r²SCAN predicts that an O atom (bonded to 2 In and 1 Ga; to 3 In and 1 Zn without the defect; 2.13 Å from the defect) at an O vacancy (charge +2; the missing O was bonded to 2 In, 1 Ga and 1 Zn; nearest metals Ga at 1.7 Å, Zn at 2.1 Å, In at 2.4 Å, In at 2.5 Å and In at 3.5 Å) in amorphous InGaZnO_x (In/Ga/Zn molar ratio 2/3/1) (remark: not checked against measurements; a learned potential made the glass; includes a lasting rearrangement of the glass; without the cell's charged background, about 0.2 eV higher per unit of positive charge; with the core hole its sign may differ) has an O 1s binding energy shift in the initial-state approximation, relative to the O mean in the pristine film of 0.35 eV and an initial-state oxygen 1s core-electron binding energy minus that of the same atom without the defect of 0.56 eV.